First-principles data

When In₄SeS₄ in No. 8 is calculated with r2SCAN+rVV10, the net magnetization is 0.0 Bohr magnetons per atom. When Hg3ZnSe4 in I-42m is calculated with HSEsol, the net magnetization is 0.0 Bohr magnetons per atom. When W₃SbSe₅ in No. 6 is calculated with r2SCAN+rVV10 (remark: the magnetic order is undecided), the net magnetization is 0.0 Bohr magnetons per atom. When MgIn₂Se₄ in No. 82 is calculated with hybrid DFT (HSE06), the net magnetization is 0.0 Bohr magnetons per atom. When AgHg₂BS₄ in No. 31 is calculated with DFT (r2SCAN), the net magnetization is 0.0 Bohr magnetons per atom. We ran hybrid DFT (HSE06) on CaCu₂SiS₄ in No. 121 and found that its net magnetization is 0.0 Bohr magnetons per atom. When PrNdF6 in Pmc21 is calculated with DFT (r2SCAN) (remark: 4f moments left out), the net magnetization is 0.0 Bohr magnetons per atom. When Sr₃HfO₅ in No. 127 is calculated with r2SCAN+rVV10, the net magnetization is 0.0 Bohr magnetons per atom.